DFT results

We ran r2SCAN with HSE06 band edges on interstitial Ar in zinc-blende CdS in F-43m (in the growth that favours it most, with chemical potentials relative to the elements of 0 eV for Ar) (remark: a lower state may be missing; not checked against measurements) and found that its formation energy with Fermi level at valence band top (charge 0) is 2.87 eV and its formation energy with Fermi level in mid gap is 2.87 eV.

We ran PBEsol ΔSCF on r2SCAN+rVV10 geometries on a C atom (bonded to 2 H, N and C; C-N 1.49 Å, C-C 1.52 Å; one of 2 alike) of intact adsorbed SiH2(NEt2)2 on Ru(0001) surface with a 1/4 ML p(2×2) oxygen adlayer in hcp hollow sites (adsorption density 0.57 nm⁻²) (remark: not checked against measurements; partly dissociated, with a bond stretched by over 18%; at best metastable, as a reacted form is lower; a bond of the surface opens) and found that its core-level C 1s binding-energy shift (relative to C bonded to 2 H, N and C in gaseous SiH2(NEt2)2, after adding the adsorbate-free surface's work function) is -0.09 eV.

When W on Al's site in wurtzite AlN in P63mc (net spin 2 μB at charge +1 and 3 μB at charge 0) is calculated with r²SCAN (remark: the spin is unsure; such energies were too low in their lab check), the vertical emission energy if radiative (electron capture at charge +1) is 0.58 eV, the vertical photoionization energy (electron release from charge 0) is 2.54 eV, the vertical emission energy if radiative (hole capture at charge 0) is 2.37 eV and the vertical photoionization energy (hole release from charge +1) is 4.33 eV.

We ran r2SCAN on r2SCAN+rVV10 geometries on the reaction W-O + HCl → W-Cl + H-O of one molecule with one W-O bond in a-WO3 (at a typical W–O–W linkage of 124°, breaking bond 1.81 Å, target W bonded to 4 O, leaving O to 2 W) (remark: not checked against measurements; a learned potential made the glass; its cells are open ones, with large voids; the search is unsure in glasses with a metal) and found that its energy of the molecule beside the bond before it reacts (relative to the free gas and the empty glass) is -0.31 eV.

When the transition state for conversion of Ta(CH3)2Cl2I and HI into Ta(CH3)Cl2I2 and CH4 by homogeneous vapor-phase protonolysis (on the singlet surface) is calculated with ωB97X-D3(BJ), the Ta-C distance (breaking bond) is 2.26 Å, the Ta-C Mayer bond order (breaking bond) is 0.87, the H-I distance (breaking bond) is 1.72 Å, the H-I Mayer bond order (breaking bond) is 0.69, the Ta-I distance (forming bond) is 3.21 Å and the Ta-I Mayer bond order (forming bond) is 0.36.

When an O atom (neighbours Ga at 1.80 Å (which has 3 O), Ga at 1.93 Å (4 O), Ga at 1.99 Å (5 O); 2.01 Å from the defect) at an O vacancy holding one H (charge +1; as H on metal; the missing O was bonded to 3 Ga and 1 Zn; nearest metals Ga at 1.7 Å, Ga at 2.1 Å, Ga at 2.3 Å, Zn at 2.8 Å and Ga at 3.5 Å) in a-Ga-Zn-O (cation ratio Ga:Zn = 5:1) is calculated with LAK ΔSCF on r2SCAN geometries (remark: not checked against measurements; a learned potential made the glass; without the cell's charged background, about 0.2 eV higher per unit of positive charge), the core-level O 1s binding-energy shift (relative to its element's mean in the defect-free film) is 0.71 eV.

We ran r2SCAN+rVV10 on the reaction O-H* + Ti(C5Me5)(OMe)3 → O-Ti(C5Me5)(OMe)2* + MeOH (first ligand exchange) on hydroxylated α-Al2O3(0001) slab carrying 15.3 bridging OH groups per square nanometre (1.37 nm² surface cell) (remark: this method missed its lab check on barriers; other bonds change too) and found that its reverse barrier (from the adsorbed products) is 1.00 eV.

When an O atom (bonded to 2 Ga and 1 Zn; 3.88 Å from the defect) at interstitial H (charge +1; as a hydroxyl; nearest metals Ga at 2.3 Å, Zn at 2.5 Å, Zn at 2.5 Å, Ga at 2.9 Å and Ga at 3.1 Å) in a-Ga-Zn-O (cation ratio Ga:Zn = 2:1) is calculated with LAK on r2SCAN geometries (remark: such values missed their lab check; a learned potential made the glass), the quadrupole coupling C_Q of ¹⁷O is 4.88 MHz.

We ran rev-vdW-DF2 on AlI3 adsorbed on Al/Co-terminated CoAl(110) precovered with 14.3 Al per nm² (0.91 nm² cell) and found that its net Bader charge on the adsorbate is -1.20 e, its work function change on adsorption is 0.39 eV and its highest harmonic wavenumber of the adsorbate is 230 cm-1.

We ran r²SCAN on an In atom (bonded to 6 O; to 5 O without the defect; 3.18 Å from the defect) at an O vacancy (charge +2; the missing O was bonded to 4 In; nearest metals In at 2.1 Å, In at 2.2 Å, In at 2.4 Å, In at 2.7 Å and In at 3.2 Å) in a-In-Ga-O (cation ratio In:Ga = 2:1) (remark: such values missed their lab check, which had only other elements; a learned potential made the glass) and found that its quadrupole coupling C_Q of ¹¹⁵In is -169 MHz and its field-gradient asymmetry η is 0.62.

When a Ti(Hf)-Vac(Si) pair in tetragonal hafnium orthosilicate in I41/amd, tetragonal (charge -1, spin 1/2, about C2v symmetry, nucleus: Si with 4 O at 1.62 to 1.64 Å, 4.28 Å from the atom with the most spin, mean of 2 alike) is calculated with HSE (remark: the isotropic part lacks core polarization), the isotropic ²⁹Si hyperfine coupling a is 0.63 MHz and the axial ²⁹Si hyperfine coupling b (A∥ = a + 2b) is -0.13 MHz.

When an ordered monolayer of the thiol C6HF5S (R-SH → RS* + ½ H2, R = pentafluorophenyl) on clean TiN(100) is calculated with optB88-vdW on rev-vdW-DF2 geometries (remark: this kind of calculation missed its lab check), the packing density with the lowest energy per molecule (out of 2.8, 3.2 and 3.74) is 2.80 molecules/nm².